Relaxed structures from a DFT study of Sb on S's site in free-standing monolayer 1T-PtS2

They can include metastable forms and reference structures, such as a clean host or a free molecule. Learned potentials proposed many of the starting structures, and made any amorphous part.

A slab (Pt25S49Sb, charge -1), relaxed in HSE06:
75
Lattice="17.6268 0 0 -8.8134 15.2653 0 0 0 18" pbc="T T F"
S 3.642 4.139 7.525
S 13.985 4.138 7.526
S 8.813 13.098 7.528
S 5.28 1.02 7.614
S 8.813 1.022 7.596
S 12.346 1.019 7.615
S 7.069 4.075 7.589
S 10.558 4.075 7.589
S -1.761 7.117 7.614
S 1.761 7.117 7.614
S 5.301 7.138 7.589
S 8.813 7.124 7.581
S 12.326 7.138 7.589
S -3.53 10.175 7.596
S 0 10.175 7.587
S 3.529 10.175 7.597
S 7.045 10.159 7.59
S 10.581 10.16 7.59
S -5.294 13.236 7.615
S -1.765 13.231 7.587
S 1.765 13.231 7.588
S 5.293 13.236 7.616
S 1.725 1.039 7.729
S 15.9 1.039 7.729
S 0 4.028 7.728
Pt 7.052 -0.001 8.821
Pt 10.574 -0.001 8.822
Pt 5.311 3.061 8.823
Pt 8.813 3.054 8.824
Pt 12.316 3.061 8.823
Pt 3.544 6.123 8.823
Pt 7.057 6.11 8.812
Pt 10.57 6.11 8.812
Pt 14.083 6.122 8.823
Pt -5.289 9.159 8.824
Pt -1.762 9.162 8.821
Pt 1.762 9.162 8.822
Pt 5.288 9.159 8.825
Pt 8.813 9.153 8.812
Pt -3.524 12.212 8.822
Pt 0 12.213 8.811
Pt 3.523 12.212 8.822
Pt 7.046 12.189 8.825
Pt 10.58 12.189 8.824
Pt 3.527 -0.001 8.862
Pt 14.099 -0.001 8.863
Pt 1.813 3.083 8.902
Pt 15.814 3.082 8.903
Pt 0 6.109 8.862
Pt 8.813 15.209 8.905
S 5.303 5.097 10.039
S 8.813 5.09 10.044
S 12.324 5.097 10.039
S 7.051 8.141 10.044
S 10.575 8.141 10.044
S -1.757 11.198 10.041
S 1.756 11.198 10.041
S 8.813 11.178 10.04
S 0 14.241 10.041
S 3.581 2.047 10.075
S 7.063 2.023 10.061
S 10.564 2.023 10.061
S 14.045 2.047 10.076
S -1.801 5.132 10.075
S 1.8 5.131 10.075
S -3.521 8.159 10.061
S 0 8.164 10.054
S 3.52 8.159 10.062
S -5.271 11.191 10.062
S 5.27 11.19 10.062
S -7.033 14.194 10.076
S -3.506 14.237 10.054
S 3.505 14.237 10.055
S 7.032 14.194 10.077
Sb 0.001 2.037 10.475

A slab (Pt25S49Sb, charge -2, net moment 1 μB), relaxed in r2SCAN+rVV10:
75
Lattice="17.6178 0 0 -8.8089 15.2574 0 0 0 18" pbc="T T F"
S 3.629 4.127 7.501
S 13.988 4.13 7.51
S 0.033 10.192 7.537
S 8.811 13.102 7.501
S 1.761 13.187 7.538
S 5.274 1.018 7.59
S 8.804 1.025 7.568
S 12.344 1.018 7.591
S 7.067 4.071 7.56
S 10.554 4.07 7.573
S -1.758 7.11 7.591
S 1.755 7.113 7.588
S 5.292 7.131 7.552
S 8.805 7.123 7.565
S 12.323 7.134 7.573
S -3.533 10.172 7.568
S 3.499 10.186 7.551
S 7.04 10.161 7.552
S 10.579 10.154 7.56
S -5.292 13.233 7.59
S -1.765 13.226 7.56
S 5.288 13.233 7.588
S 1.723 1.04 7.708
S 15.893 1.043 7.712
S -0.004 4.024 7.711
Pt 7.049 -0.001 8.815
Pt 10.569 0.007 8.816
Pt 8.811 3.048 8.822
Pt 5.307 3.06 8.819
Pt 12.308 3.053 8.827
Pt -3.537 6.124 8.827
Pt 3.539 6.119 8.814
Pt 7.046 6.112 8.807
Pt 10.564 6.107 8.813
Pt 5.298 9.147 8.811
Pt -5.281 9.155 8.822
Pt -1.769 9.152 8.816
Pt 1.758 9.16 8.811
Pt 8.8 9.151 8.808
Pt -3.522 12.205 8.815
Pt 0.001 12.206 8.802
Pt 3.517 12.207 8.811
Pt 7.042 12.185 8.814
Pt 10.574 12.183 8.82
Pt 3.525 -0.001 8.862
Pt 14.09 0 8.862
Pt 1.806 3.08 8.91
Pt 15.807 3.08 8.916
Pt -0.002 6.107 8.862
Pt 8.807 15.205 8.91
S 3.579 2.048 10.096
S 7.057 2.022 10.076
S 14.036 2.045 10.101
S 10.556 2.059 10.106
S -1.8 5.131 10.101
S 1.802 5.129 10.095
S 5.297 5.097 10.052
S 8.812 5.086 10.067
S 12.312 5.098 10.066
S -3.554 8.137 10.107
S 7.069 8.124 10.083
S 10.572 8.134 10.067
S 0.002 8.163 10.067
S 3.522 8.155 10.065
S -5.27 11.186 10.076
S -1.755 11.191 10.05
S 1.755 11.193 10.05
S 5.27 11.182 10.065
S 8.805 11.173 10.053
S -7.031 14.186 10.097
S -3.505 14.23 10.072
S 0.001 14.233 10.051
S 3.502 14.227 10.067
S 7.03 14.184 10.096
Sb 0 2.035 10.499

A slab (Pt25S49Sb, charge +2, net moment 1 μB), relaxed in HSE06:
75
Lattice="17.6268 0 0 -8.8134 15.2653 0 0 0 18" pbc="T T F"
S 15.853 0.996 7.428
S 0.012 4.096 7.423
S 1.714 1.045 7.489
S 5.26 1.022 7.522
S 8.802 1.019 7.532
S 12.336 1.02 7.501
S 7.046 4.047 7.539
S 14.142 4.047 7.544
S 3.541 4.082 7.492
S 10.597 4.051 7.547
S -1.767 7.128 7.498
S 1.763 7.141 7.477
S 5.295 7.124 7.499
S 8.834 7.11 7.519
S 12.365 7.115 7.545
S -3.532 10.186 7.53
S -0.012 10.189 7.515
S 3.52 10.181 7.5
S 7.054 10.169 7.498
S 10.594 10.19 7.536
S -1.779 13.24 7.529
S 1.748 13.236 7.516
S 5.274 13.223 7.478
S 8.811 13.207 7.49
S -5.305 13.252 7.521
Pt 3.49 0.019 8.736
Pt 10.572 0.003 8.741
Pt 17.575 0.039 8.716
Pt -1.675 3.006 8.669
Pt 12.373 3.047 8.749
Pt 1.697 3.079 8.713
Pt 5.265 3.068 8.743
Pt -3.504 6.081 8.747
Pt 0.008 6.117 8.695
Pt 3.529 6.112 8.708
Pt 7.058 6.103 8.734
Pt -1.767 9.163 8.739
Pt 1.759 9.167 8.724
Pt 5.288 9.159 8.722
Pt 8.819 9.153 8.732
Pt -3.542 12.224 8.749
Pt -0.012 12.22 8.745
Pt 3.518 12.212 8.725
Pt 7.048 12.205 8.707
Pt 10.553 12.222 8.74
Pt 5.285 15.254 8.698
Pt 7.032 0.009 8.75
Pt 8.816 3.049 8.763
Pt 10.59 6.098 8.758
Pt -5.283 9.158 8.761
S 1.746 5.107 9.943
S 0.002 8.131 9.946
S 3.526 8.135 9.937
S 7.056 8.138 9.948
S 5.295 11.197 9.938
S 3.537 14.252 9.947
S 7.028 14.25 9.944
S 3.452 2.04 9.984
S 10.602 2.043 9.968
S 14.191 2.002 9.953
S 7.027 2.052 9.973
S -1.69 5.033 9.951
S 5.281 5.106 9.959
S 8.817 5.096 9.978
S 12.361 5.077 9.988
S -3.519 8.116 9.966
S 10.571 8.135 9.976
S -5.314 11.206 9.971
S -1.778 11.197 9.967
S 1.762 11.196 9.956
S 8.796 11.19 9.957
S -7.089 14.302 9.983
S -3.562 14.268 9.966
S -0.009 14.26 9.968
Sb 0.163 1.938 10.577

A slab (Pt25S49Sb, charge +2, net moment 1 μB), relaxed in rev-vdW-DF2:
75
Lattice="17.756 0 0 -8.878 15.3771 0 0 0 18" pbc="T T F"
S -0.001 4.16 7.406
S 1.722 1.023 7.506
S 5.297 1.032 7.518
S 8.878 1.033 7.534
S 12.46 1.031 7.521
S 16.035 1.024 7.51
S 3.533 4.089 7.53
S 14.223 4.089 7.53
S 8.877 7.145 7.517
S -1.783 7.2 7.459
S 1.783 7.199 7.459
S 5.326 7.164 7.511
S 12.43 7.164 7.51
S 7.096 10.234 7.495
S 10.659 10.234 7.494
S -3.558 10.264 7.493
S 0.001 10.277 7.487
S 3.559 10.264 7.494
S -5.333 13.344 7.492
S -1.779 13.346 7.506
S 1.78 13.346 7.507
S 5.334 13.345 7.494
S 8.878 13.275 7.474
S 7.091 4.07 7.558
S 10.665 4.07 7.557
Pt -1.656 3.089 8.725
Pt 1.656 3.088 8.719
Pt -3.538 6.145 8.732
Pt 3.538 6.144 8.732
Pt 0 6.19 8.693
Pt -5.325 9.222 8.745
Pt -1.777 9.244 8.725
Pt 1.777 9.244 8.726
Pt 5.325 9.222 8.746
Pt 8.878 9.21 8.738
Pt -3.559 12.312 8.74
Pt 0 12.318 8.745
Pt 3.559 12.312 8.741
Pt 7.114 12.291 8.726
Pt 10.642 12.29 8.725
Pt 0.002 0.002 8.8
Pt 3.522 0.001 8.753
Pt 7.09 0.01 8.761
Pt 10.666 0.01 8.762
Pt 14.235 0.002 8.755
Pt 5.281 3.08 8.773
Pt 8.878 3.069 8.798
Pt 12.474 3.08 8.774
Pt 7.097 6.138 8.77
Pt 10.659 6.138 8.769
S 3.451 2.043 10.018
S 14.302 2.044 10.021
S 7.068 2.058 10.018
S 10.687 2.058 10.019
S -1.725 5.149 9.978
S 1.724 5.145 9.977
S 5.3 5.134 10.017
S 8.878 5.132 10.03
S 12.456 5.135 10.016
S -3.541 8.194 9.971
S 0 8.214 9.962
S 3.541 8.193 9.972
S 7.104 8.195 9.994
S 10.653 8.195 9.993
S -5.338 11.278 9.977
S -1.781 11.285 9.98
S 1.781 11.285 9.981
S 5.339 11.278 9.979
S 8.879 11.258 9.981
S -7.095 14.324 10.018
S 7.097 14.326 10.02
S -3.574 14.361 9.991
S 0 14.367 9.996
S 3.574 14.361 9.993
Sb 0 1.977 10.594

A slab (Pt25S49Sb, charge +1, net moment 2 μB), relaxed in rev-vdW-DF2:
75
Lattice="17.756 0 0 -8.878 15.3771 0 0 0 18" pbc="T T F"
S 1.753 1.037 7.527
S 5.317 1.024 7.486
S 8.878 1.028 7.489
S 12.439 1.024 7.49
S 16.001 1.038 7.53
S -0.002 4.075 7.528
S 3.596 4.127 7.465
S 7.11 4.097 7.492
S 10.648 4.097 7.494
S 14.161 4.126 7.47
S -1.771 7.168 7.488
S 1.77 7.168 7.487
S 5.328 7.184 7.492
S 8.879 7.176 7.487
S 12.429 7.183 7.494
S -3.554 10.25 7.49
S 7.097 10.248 7.493
S 10.66 10.247 7.494
S 0 10.251 7.484
S 3.554 10.251 7.489
S -5.331 13.335 7.488
S -1.776 13.327 7.484
S 1.777 13.328 7.485
S 5.331 13.337 7.489
S 8.877 13.279 7.469
Pt 3.55 0.001 8.742
Pt 7.101 0 8.729
Pt 10.655 0 8.731
Pt 14.206 0.001 8.746
Pt 5.323 3.082 8.727
Pt 8.878 3.074 8.742
Pt 12.432 3.082 8.731
Pt 3.556 6.145 8.727
Pt 14.201 6.145 8.73
Pt 0 6.15 8.743
Pt 7.104 6.152 8.732
Pt 10.652 6.152 8.734
Pt -5.326 9.227 8.742
Pt -1.775 9.225 8.73
Pt 1.775 9.225 8.729
Pt 5.326 9.227 8.741
Pt 8.878 9.225 8.734
Pt -3.552 12.303 8.729
Pt 0 12.302 8.729
Pt 3.552 12.303 8.731
Pt 7.11 12.302 8.73
Pt 10.646 12.302 8.729
Pt 0 0.017 8.778
Pt -1.763 3.068 8.78
Pt 1.763 3.068 8.774
S 3.56 2.045 10
S 14.194 2.044 10.005
S 7.094 2.051 9.978
S 10.66 2.05 9.98
S -1.774 5.138 10.003
S 1.776 5.137 10
S 5.331 5.127 9.98
S 8.877 5.13 9.982
S 12.425 5.128 9.983
S -3.547 8.195 9.98
S 0 8.204 9.975
S 3.548 8.194 9.978
S 7.106 8.198 9.982
S 10.65 8.199 9.983
S -5.331 11.283 9.979
S -1.778 11.276 9.971
S 1.777 11.275 9.971
S 5.331 11.283 9.979
S 8.878 11.272 9.982
S -7.092 14.347 10.002
S 7.093 14.347 10.004
S -3.549 14.351 9.975
S -0.001 14.354 9.971
S 3.549 14.35 9.977
Sb 0.003 2.052 10.535

A slab (Pt25S49Sb, net moment 1 μB), relaxed in rev-vdW-DF2:
75
Lattice="17.756 0 0 -8.878 15.3771 0 0 0 18" pbc="T T F"
S 8.877 1.031 7.549
S 3.618 4.136 7.495
S 7.111 4.085 7.547
S 10.646 4.085 7.547
S 14.139 4.136 7.496
S -1.779 7.186 7.513
S 1.779 7.187 7.513
S 5.34 7.177 7.513
S 8.879 7.16 7.518
S 12.417 7.177 7.516
S 7.1 10.235 7.513
S 10.658 10.236 7.515
S -3.558 10.26 7.52
S -0.001 10.267 7.513
S 3.557 10.26 7.518
S 8.878 13.23 7.475
S -1.781 13.341 7.53
S 1.779 13.34 7.529
S 5.334 13.34 7.548
S 5.303 1.027 7.56
S 12.452 1.027 7.558
S 16.036 1.037 7.646
S 0.001 4.105 7.573
S -5.336 13.342 7.551
S 1.717 1.041 7.651
Pt 3.535 -0.001 8.823
Pt 7.096 0.005 8.788
Pt 10.659 0.004 8.787
Pt -1.76 3.109 8.82
Pt 1.761 3.114 8.827
Pt 5.318 3.085 8.789
Pt 8.878 3.072 8.802
Pt 12.439 3.084 8.788
Pt 7.105 6.146 8.771
Pt 10.652 6.146 8.772
Pt -3.557 6.161 8.76
Pt 0.001 6.178 8.769
Pt 3.558 6.163 8.759
Pt -1.777 9.239 8.758
Pt 1.776 9.239 8.757
Pt 5.327 9.223 8.763
Pt 8.878 9.213 8.757
Pt 12.429 9.223 8.765
Pt -3.554 12.306 8.775
Pt -0.001 12.311 8.768
Pt 3.552 12.305 8.773
Pt 7.099 12.276 8.774
Pt 10.655 12.277 8.775
Pt 5.341 15.374 8.819
Pt 8.875 15.323 8.893
S 7.093 2.05 10.045
S 10.664 2.049 10.044
S 5.324 5.141 10.021
S 8.878 5.131 10.032
S 12.433 5.14 10.022
S -1.778 5.172 10.026
S 1.781 5.177 10.027
S -3.543 8.207 10.009
S 0 8.226 10.004
S 3.544 8.208 10.008
S 7.101 8.197 10.007
S 10.654 8.197 10.009
S -5.315 11.263 10.024
S -1.773 11.28 10.009
S 1.773 11.281 10.009
S 5.315 11.262 10.022
S 8.877 11.25 10.006
S -3.547 14.346 10.033
S 3.546 14.345 10.032
S 0 14.355 10.021
S 3.546 2.064 10.06
S 14.212 2.061 10.057
S -7.086 14.283 10.065
S 7.083 14.282 10.063
Sb 0.002 2.006 10.525

A slab (Pt25S49Sb, charge -1), relaxed in rev-vdW-DF2:
75
Lattice="17.756 0 0 -8.878 15.3771 0 0 0 18" pbc="T T F"
S 3.656 4.162 7.496
S 14.1 4.162 7.496
S 8.878 7.176 7.544
S 8.877 13.208 7.5
S 5.317 1.026 7.582
S 8.878 1.029 7.56
S 12.439 1.026 7.582
S 7.118 4.104 7.551
S 10.638 4.104 7.551
S -1.773 7.168 7.581
S 1.772 7.169 7.582
S 5.338 7.188 7.552
S 12.418 7.189 7.551
S -3.555 10.25 7.561
S 0.001 10.249 7.554
S 3.555 10.25 7.563
S 7.097 10.236 7.554
S 10.658 10.237 7.553
S -5.334 13.334 7.583
S -1.778 13.328 7.553
S 1.779 13.328 7.555
S 5.332 13.334 7.585
S 1.735 1.048 7.702
S 16.019 1.049 7.702
S -0.001 4.056 7.701
Pt 5.347 3.082 8.81
Pt 8.878 3.076 8.806
Pt 12.408 3.082 8.81
Pt 3.568 6.166 8.81
Pt 7.108 6.154 8.794
Pt 10.648 6.154 8.794
Pt 14.189 6.166 8.81
Pt -5.328 9.226 8.807
Pt -1.775 9.229 8.807
Pt 1.775 9.229 8.808
Pt 5.328 9.225 8.808
Pt 8.878 9.22 8.796
Pt -3.55 12.301 8.807
Pt 0 12.302 8.798
Pt 3.55 12.301 8.81
Pt 7.097 12.281 8.813
Pt 10.658 12.281 8.813
Pt -1.775 15.376 8.807
Pt 1.774 15.376 8.808
Pt 3.552 -0.001 8.852
Pt 14.202 0 8.854
Pt 1.822 3.104 8.898
Pt 15.933 3.104 8.9
Pt 0 6.155 8.852
Pt 8.877 15.325 8.901
S 5.342 5.134 10.044
S 8.878 5.127 10.046
S 12.414 5.134 10.044
S 7.104 8.199 10.047
S 10.653 8.2 10.047
S -1.771 11.28 10.047
S 1.77 11.28 10.048
S 8.878 11.259 10.047
S -0.001 14.346 10.047
S 7.114 2.039 10.065
S 10.641 2.04 10.066
S 3.607 2.064 10.085
S 14.148 2.064 10.086
S -1.815 5.17 10.085
S 1.815 5.169 10.085
S -3.548 8.217 10.065
S 0 8.225 10.062
S 3.548 8.217 10.067
S -5.311 11.271 10.066
S 5.312 11.271 10.068
S -7.086 14.298 10.086
S -3.532 14.341 10.061
S 3.531 14.341 10.063
S 7.085 14.298 10.088
Sb 0 2.053 10.504
